DFT results

[r²SCAN + spin-orbit coupling] minrecordite (C2CaO6Zn), electron carriers: Seebeck coefficient at 900 K (doping 1e+18 per cm³) = -651 μV/K, Seebeck coefficient at 900 K (doping 1e+19 per cm³) = -454 μV/K, Seebeck coefficient at 900 K (doping 1e+20 per cm³) = -259 μV/K, Seebeck coefficient at 900 K (doping 1e+21 per cm³) = -95 μV/K
[HSE06 + spin-orbit coupling] silver gallium telluride (AgGaTe2) in No. 115, electron carriers: Seebeck coefficient at 900 K (doping 1e+18 per cm³) = -217 μV/K, Seebeck coefficient at 900 K (doping 1e+19 per cm³) = -256 μV/K, Seebeck coefficient at 900 K (doping 1e+20 per cm³) = -140 μV/K
[r²SCAN + spin-orbit coupling] ZnGa2Te2S2 in P1, electrons: Seebeck coefficient at 900 K (doping 1e+18 per cm³) = -624 μV/K, Seebeck coefficient at 900 K (doping 1e+19 per cm³) = -428 μV/K, Seebeck coefficient at 900 K (doping 1e+20 per cm³) = -246 μV/K, Seebeck coefficient at 900 K (doping 1e+21 per cm³) = -109 μV/K
[r²SCAN + spin-orbit coupling] In2SiTe in I-42d, holes (remark: The undoped crystal's own electrons and holes change the coefficient by 10 μV/K or more up to 10¹⁸ per cm³ at 900 K, and the second set's often at heavier doping and lower temperature too. Those values hang on the gap, and on giving electrons and holes the same relaxation time. r2SCAN usually makes a gap too narrow. HSE06 gives these bands a gap of 0.98 eV): Seebeck coefficient at 900 K (doping 1e+18 per cm³) = 491 μV/K, Seebeck coefficient at 900 K (doping 1e+19 per cm³) = 429 μV/K, Seebeck coefficient at 900 K (doping 1e+20 per cm³) = 246 μV/K, Seebeck coefficient at 900 K (doping 1e+21 per cm³) = 106 μV/K
[r²SCAN + spin-orbit coupling] potassium tetraamidozincate (K2Zn(NH2)4) in No. 2, electron carriers: Seebeck coefficient at 900 K (doping 1e+18 per cm³) = -534 μV/K, Seebeck coefficient at 900 K (doping 1e+19 per cm³) = -338 μV/K, Seebeck coefficient at 900 K (doping 1e+20 per cm³) = -156 μV/K
[HSE06 + spin-orbit coupling] AsBiIr in No. 14, electron carriers: Seebeck coefficient at 900 K (doping 1e+18 per cm³) = 18 μV/K, Seebeck coefficient at 900 K (doping 1e+19 per cm³) = -110 μV/K, Seebeck coefficient at 900 K (doping 1e+20 per cm³) = -199 μV/K, Seebeck coefficient at 900 K (doping 1e+21 per cm³) = -96 μV/K
[HSE06 + spin-orbit coupling] AgBS2 in No. 161, electron carriers: Seebeck coefficient at 900 K (doping 1e+18 per cm³) = -765 μV/K, Seebeck coefficient at 900 K (doping 1e+19 per cm³) = -566 μV/K, Seebeck coefficient at 900 K (doping 1e+20 per cm³) = -368 μV/K, Seebeck coefficient at 900 K (doping 1e+21 per cm³) = -169 μV/K
[r²SCAN + spin-orbit coupling] Ca4Fe3H22Mg4 in No. 215, valence-band holes (remark: The holes are so heavy that they may hop rather than move in bands, which the calculation assumes): Seebeck coefficient at 900 K (doping 1e+18 per cm³) = 962 μV/K, Seebeck coefficient at 900 K (doping 1e+19 per cm³) = 764 μV/K, Seebeck coefficient at 900 K (doping 1e+20 per cm³) = 566 μV/K, Seebeck coefficient at 900 K (doping 1e+21 per cm³) = 369 μV/K
[HSE] BaErCuS3 in Cmcm, holes: Seebeck coefficient at 900 K (doping 1e+18 per cm³) = 704 μV/K, Seebeck coefficient at 900 K (doping 1e+19 per cm³) = 506 μV/K, Seebeck coefficient at 900 K (doping 1e+20 per cm³) = 313 μV/K, Seebeck coefficient at 900 K (doping 1e+21 per cm³) = 141 μV/K
[r²SCAN + spin-orbit coupling] In3Sc2Se6Y in No. 12, electron carriers (remark: The undoped crystal's own electrons and holes change the coefficient by 10 μV/K or more up to 10¹⁹ per cm³ at 600 K and up to 10²⁰ at 900 K, and the second set's often at heavier doping and lower temperature too. Those values, of which some even have their sign reversed, hang on the gap, and on giving electrons and holes the same relaxation time. r2SCAN usually makes a gap too narrow): Seebeck coefficient at 900 K (doping 1e+18 per cm³) = 158 μV/K, Seebeck coefficient at 900 K (doping 1e+19 per cm³) = -8 μV/K, Seebeck coefficient at 900 K (doping 1e+20 per cm³) = -352 μV/K, Seebeck coefficient at 900 K (doping 1e+21 per cm³) = -183 μV/K
[r²SCAN + spin-orbit coupling] C8H6CdClN3O3S in No. 4, electron carriers (remark: The electrons are so heavy that they may hop rather than move in bands, which the calculation assumes): Seebeck coefficient at 900 K (doping 1e+18 per cm³) = -789 μV/K, Seebeck coefficient at 900 K (doping 1e+19 per cm³) = -591 μV/K, Seebeck coefficient at 900 K (doping 1e+20 per cm³) = -391 μV/K, Seebeck coefficient at 900 K (doping 1e+21 per cm³) = -184 μV/K
[HSE06 + spin-orbit coupling] CaZrV2O8 in I-4m2, holes: Seebeck coefficient at 900 K (doping 1e+18 per cm³) = 853 μV/K, Seebeck coefficient at 900 K (doping 1e+19 per cm³) = 655 μV/K, Seebeck coefficient at 900 K (doping 1e+20 per cm³) = 457 μV/K, Seebeck coefficient at 900 K (doping 1e+21 per cm³) = 263 μV/K